Calculated properties

Within r2SCAN+rVV10, Y3In3TiTe8 [R-3m] is found to have a 5s-projected electron count per Te site in the occupied bands of 1.7, an occupied Te 5s band center relative to the Fermi level of -11.33 eV, a 5p-projected electron count per Te site in the occupied bands of 4.5 and an occupied Te 5p band center relative to the Fermi level of -2.88 eV.

C11H21NO7 [P21] was studied in r2SCAN+rVV10, where its 2p-projected electron count per C site in the occupied bands equals 2.7, its barycentre of the filled part of the C 2p band referenced to the valence band edge Ev equals -5.15 eV, its 1s-projected electron count per H site in the occupied bands equals 0.6, its barycentre of the filled part of the H 1s band referenced to the valence band edge Ev equals -5.36 eV, its 2p-projected electron count per O site in the occupied bands equals 4.7 and its barycentre of the filled part of the O 2p band referenced to the valence band edge Ev equals -3.56 eV.

C12H16CoN2O8 [Imm2] was studied in r2SCAN+rVV10, where its 2p-projected electron count per N site in the occupied bands equals 3.2, its barycentre of the filled part of the N 2p band referenced to the valence band edge Ev equals -5.35 eV, its 1s-projected electron count per H site in the occupied bands equals 0.5, its barycentre of the filled part of the H 1s band referenced to the valence band edge Ev equals -7.33 eV, its 3d-projected electron count per Co site in the occupied bands equals 7.2 and its barycentre of the filled part of the Co 3d band referenced to the valence band edge Ev equals -1.83 eV.

Within DFT-r2SCAN, Cs2BiPaO6 [Fm-3m] is found to have a 5p-projected electron count per Cs site in the occupied bands of 5.9, a barycentre of the filled part of the Cs 5p band referenced to the valence band edge Ev of -5.64 eV, a 6s-projected electron count per Bi site in the occupied bands of 1.2, a barycentre of the filled part of the Bi 6s band referenced to the valence band edge Ev of -8.46 eV, a 6p-projected electron count per Bi site in the occupied bands of 1.2 and a barycentre of the filled part of the Bi 6p band referenced to the valence band edge Ev of -3.63 eV.

CsMoH2Br8 [P-1] was studied in r2SCAN+U+rVV10, where its 5p-projected electron count per Cs site in the occupied bands equals 6.0, its barycentre of the filled part of the Cs 5p band referenced to the valence band edge Ev equals -6.68 eV, its 4d-projected electron count per Mo site in the occupied bands equals 4.6, its 1s-projected electron count per H site in the occupied bands equals 0.6, its barycentre of the filled part of the H 1s band referenced to the valence band edge Ev equals -5.00 eV and its 4p-projected electron count per Br site in the occupied bands equals 5.3.

Tl2Y2Te3Se [P3m1] was studied in r2SCAN+rVV10, where its 5p-projected electron count per Te site in the occupied bands equals 4.6, its barycentre of the filled part of the Te 5p band referenced to the valence band edge Ev equals -2.43 eV, its 4p-projected electron count per Se site in the occupied bands equals 4.7 and its barycentre of the filled part of the Se 4p band referenced to the valence band edge Ev equals -2.98 eV.

Sc2MgZrRh4 [R-3m] was studied in DFT-r2SCAN, where its 3d-projected electron count per Sc site in the occupied bands equals 1.8, its occupied Sc 3d band center relative to the Fermi level equals -2.75 eV, its 4d-projected electron count per Zr site in the occupied bands equals 2.9, its occupied Zr 4d band center relative to the Fermi level equals -3.24 eV, its 4d-projected electron count per Rh site in the occupied bands equals 8.5 and its occupied Rh 4d band center relative to the Fermi level equals -2.96 eV.

Pd2As2O7 [C2/m] was studied in DFT-r2SCAN, where its 2p-projected electron count per O site in the occupied bands equals 4.9 and its barycentre of the filled part of the O 2p band referenced to the valence band edge Ev equals -4.21 eV.

Mg3In5 [Cm] was studied in DFT-r2SCAN, where its 5s-projected electron count per In site in the occupied bands equals 1.4, its occupied In 5s band center relative to the Fermi level equals -5.16 eV, its 5p-projected electron count per In site in the occupied bands equals 2.4 and its occupied In 5p band center relative to the Fermi level equals -3.12 eV.

Rb2PbCdCl6 [Fm-3m] was studied in r2SCAN+rVV10, where its 4p-projected electron count per Rb site in the occupied bands equals 6.0, its barycentre of the filled part of the Rb 4p band referenced to the valence band edge Ev equals -10.12 eV, its 6s-projected electron count per Pb site in the occupied bands equals 2.0, its barycentre of the filled part of the Pb 6s band referenced to the valence band edge Ev equals -6.07 eV, its 6p-projected electron count per Pb site in the occupied bands equals 1.3 and its 4d-projected electron count per Cd site in the occupied bands equals 10.

La4Pd3Sb8 [P-4m2] was studied in r2SCAN+rVV10, where its 5s-projected electron count per Sb site in the occupied bands equals 1.6, its occupied Sb 5s band center relative to the Fermi level equals -9.20 eV, its 5p-projected electron count per Sb site in the occupied bands equals 3.4 and its occupied Sb 5p band center relative to the Fermi level equals -2.52 eV.

TlAsTeO6 [P312] was studied in DFT-r2SCAN, where its 2p-projected electron count per O site in the occupied bands equals 4.9 and its barycentre of the filled part of the O 2p band referenced to the valence band edge Ev equals -3.07 eV.

Within DFT-r2SCAN, platinum tetrafluoride [P212121] is found to have a 5d-projected electron count per Pt site in the occupied bands of 7.4, a barycentre of the filled part of the Pt 5d band referenced to the valence band edge Ev of -3.53 eV, a 2p-projected electron count per F site in the occupied bands of 5.5 and a barycentre of the filled part of the F 2p band referenced to the valence band edge Ev of -3.77 eV.

Within DFT-r2SCAN, DyNiSb [F-43m] is found to have a 5d-projected electron count per Dy site in the occupied bands of 2.4, a barycentre of the filled part of the Dy 5d band referenced to the valence band edge Ev of -2.61 eV, a 3d-projected electron count per Ni site in the occupied bands of 8.9, a barycentre of the filled part of the Ni 3d band referenced to the valence band edge Ev of -1.77 eV, a 5s-projected electron count per Sb site in the occupied bands of 1.5 and a barycentre of the filled part of the Sb 5s band referenced to the valence band edge Ev of -9.91 eV.

Sc2AsP [P63/mmc] was studied in DFT-r2SCAN, where its 3d-projected electron count per Sc site in the occupied bands equals 1.7, its 4s-projected electron count per As site in the occupied bands equals 1.6, its occupied As 4s band center relative to the Fermi level equals -10.45 eV, its 4p-projected electron count per As site in the occupied bands equals 4.0, its occupied As 4p band center relative to the Fermi level equals -2.36 eV and its 3p-projected electron count per P site in the occupied bands equals 4.1.

C12H16N2O4S2 [P21] was studied in r2SCAN+rVV10, where its 2p-projected electron count per C site in the occupied bands equals 2.7, its barycentre of the filled part of the C 2p band referenced to the valence band edge Ev equals -5.32 eV, its 1s-projected electron count per H site in the occupied bands equals 0.6, its barycentre of the filled part of the H 1s band referenced to the valence band edge Ev equals -6.06 eV, its 2p-projected electron count per O site in the occupied bands equals 4.7 and its barycentre of the filled part of the O 2p band referenced to the valence band edge Ev equals -3.86 eV.

Within r2SCAN+rVV10, Bi4GeTe6S [P-3m1] is found to have a 6s-projected electron count per Bi site in the occupied bands of 2.0, a barycentre of the filled part of the Bi 6s band referenced to the valence band edge Ev of -10.81 eV, a 6p-projected electron count per Bi site in the occupied bands of 2.6, a 4s-projected electron count per Ge site in the occupied bands of 1.9, a barycentre of the filled part of the Ge 4s band referenced to the valence band edge Ev of -7.10 eV and a 4p-projected electron count per Ge site in the occupied bands of 2.1.

CsNi2S3 [P-3m1] was studied in DFT-r2SCAN, where its 5p-projected electron count per Cs site in the occupied bands equals 6.0, its barycentre of the filled part of the Cs 5p band referenced to the valence band edge Ev equals -8.83 eV, its 3d-projected electron count per Ni site in the occupied bands equals 8.7, its barycentre of the filled part of the Ni 3d band referenced to the valence band edge Ev equals -1.53 eV, its 3p-projected electron count per S site in the occupied bands equals 4.7 and its barycentre of the filled part of the S 3p band referenced to the valence band edge Ev equals -3.24 eV.

Mn3TiS6 [R3] was studied in DFT-r2SCAN, where its 3d-projected electron count per Mn site in the occupied bands equals 5.2, its occupied Mn 3d band center relative to the Fermi level equals -3.60 eV, its 3d-projected electron count per Ti site in the occupied bands equals 2.6, its occupied Ti 3d band center relative to the Fermi level equals -3.26 eV, its 3p-projected electron count per S site in the occupied bands equals 4.8 and its occupied S 3p band center relative to the Fermi level equals -3.45 eV.

Within DFT-r2SCAN, Pt5AuZn6 [Cmmm] is found to have a 5d-projected electron count per Pt site in the occupied bands of 9.3, an occupied Pt 5d band center relative to the Fermi level of -3.52 eV, a 5d-projected electron count per Au site in the occupied bands of 9.7, an occupied Au 5d band center relative to the Fermi level of -5.41 eV, a 3d-projected electron count per Zn site in the occupied bands of 10 and an occupied Zn 3d band center relative to the Fermi level of -7.61 eV.

Within DFT-r2SCAN, Mg5Au3Zn [P63/mcm] is found to have a 5d-projected electron count per Au site in the occupied bands of 9.8, an occupied Au 5d band center relative to the Fermi level of -5.16 eV, a 3d-projected electron count per Zn site in the occupied bands of 10 and an occupied Zn 3d band center relative to the Fermi level of -7.74 eV.

bismuth thiophosphate [Ibca] was studied in r2SCAN+rVV10, where its 6s-projected electron count per Bi site in the occupied bands equals 2.0, its barycentre of the filled part of the Bi 6s band referenced to the valence band edge Ev equals -9.84 eV, its 6p-projected electron count per Bi site in the occupied bands equals 2.1, its 3p-projected electron count per P site in the occupied bands equals 2.8, its 3p-projected electron count per S site in the occupied bands equals 4.5 and its barycentre of the filled part of the S 3p band referenced to the valence band edge Ev equals -2.28 eV.

SrY2In2 [P4/mbm] was studied in DFT-r2SCAN, where its 4d-projected electron count per Y site in the occupied bands equals 2.0, its occupied Y 4d band center relative to the Fermi level equals -1.36 eV, its 5s-projected electron count per In site in the occupied bands equals 1.2, its occupied In 5s band center relative to the Fermi level equals -5.55 eV, its 5p-projected electron count per In site in the occupied bands equals 2.6 and its occupied In 5p band center relative to the Fermi level equals -1.61 eV.

BaAu2SbSe4 [I222] was studied in r2SCAN+rVV10, where its 5p-projected electron count per Ba site in the occupied bands equals 6.0, its occupied Ba 5p band center relative to the Fermi level equals -13.59 eV, its 5d-projected electron count per Au site in the occupied bands equals 9.6, its occupied Au 5d band center relative to the Fermi level equals -3.67 eV, its 5s-projected electron count per Sb site in the occupied bands equals 1.8 and its occupied Sb 5s band center relative to the Fermi level equals -9.67 eV.